Simulation summary

C15 LaCo₂ by DFT (r2SCAN) => calculated E_gap 0.00 eV
Y₂GaTe (001) surface [Cmcm, orthorhombic], film 6.2 angstroms in thickness by HISS => calculated E_gap 0.00 eV